Computed values

## TiW2HfO8 (space group Cmm2), neutral oxygen vacancy (VO) (site 3 of 4), supercell size: 24 atoms, reference: pure elements
DFT (PBEsol) results
formation energy: 5.73 eV

## Ga5Fe2Ba (space group C2/m)
DFT (PBEsol) results
lattice constant a: 11.10 Å
lattice constant b: 6.946 Å
lattice constant c: 4.043 Å
density: 6.834 g/cm³
mean distance to the nearest neighbour: 2.502 Å
mean distance from Fe to its 7 nearest neighbours: 2.433 Å

## NaSe2 (space group I-42d), bismuth substituting for selenium (BiSe) (4-fold site), substituted fraction x = 1/32
hybrid DFT (HSE06) results
calculated widest gap near the Fermi level: 1.215 eV
calculated gap between filled and empty levels: 0.000 eV

## Zn3Sr (100) (space group C2/m), 6.1-Å-thick slab
hybrid DFT (HSE06) results
remark: doubtful: it includes the strain energy of another functional's geometry
surface energy: 0.57 J/m²

## ordered Sc3In0.5Ga0.5 (space group P4/mmm)
DFT (r2SCAN) results
density of states within about 0.4 eV of the Fermi level: 1.361 states/eV per atom

## TiTaO4 (space group P21/c), (010) surface, 9.4 Å film
DFT (PBEsol) results
magnetic moment: 0.00 μB per atom

## Zn3S2Te (space group Imm2), neutral antisite tellurium on the sulfur sublattice (TeS), supercell size: 30 atoms, reference: pure elements
DFT (r2SCAN) results
formation energy: 1.05 eV

## SbP5 (space group P21/m)
hybrid DFT (HSE06) results
density of states within about 0.4 eV of the Fermi level: 0.076 states/eV per atom

## Nb4BaLi3O12 (space group Im-3)
HSE12s results
density of states within about 0.4 eV of the Fermi level: 0.130 states/eV per atom

## Bi2LuO4At (space group P4/mmm), tin substituting for bismuth (SnBi), substituted fraction x = 1/8
r2SCAN+rVV10 results
calculated widest gap near the Fermi level: 0.845 eV
calculated gap between filled and empty levels: 0.000 eV

## Al2Cu2PtRhTi2 (space group P-4m2), neutral antisite aluminum on the copper sublattice (AlCu) (site 2 of 2), supercell of 32 atoms
rev-vdW-DF2 results
density of states within about 0.4 eV of the Fermi level: 0.499 states/eV per atom

## Ni2PtCo2 (space group R-3m)
EAM (force field) results
bulk modulus: 176 GPa